Q: What does evGW0@PBEsol give for the strontium palladium hydride SrPdH4 (#71) ([001], [100] shear strain component = +3%)?
A: The computed band gap is 2.93 eV.

Q: What does DFT (r2SCAN) give for SnSi2Ge3 (#156) ((0001) plane strained biaxially by -1.5%, remaining dimensions unchanged) (remark: doubtful: so small a gap may close between the k-points)?
A: The computed band gap is 0.03 eV.

Q: What does hybrid DFT (HSE06) give for KNa3N4Cl2 (Cm)?
A: The computed band gap is 0.00 eV.

Task: estimate the mBEEF result for quartz (SiO2) (#154).
Answer: computed band gap 6.79 eV
Experimentally, it has a band gap of 9.0 eV (quartz, approximate).

Q: What does HSEsol give for B4P3Sb (#38) (+1.5% [001] uniaxial strain, lateral dimensions fixed)?
A: The computed band gap is 0.92 eV.

Q: What does SCAN0 give for tetragonal BaO2 (I4/mmm) (+1.5% uniaxial strain along [110], other dimensions held)?
A: The computed band gap is 4.77 eV.

Q: What does DD-PBE0 give for the sodium yttrium indium chloride NaYIn2Cl6 (#146) (in the unit cell of NaScIn2Cl6)?
A: The computed band gap is 5.25 eV.

Task: estimate the DFT-LDA result for the rubidium silver rhodium fluoride RbAg2RhF6 (#148).
Answer: computed band gap 1.12 eV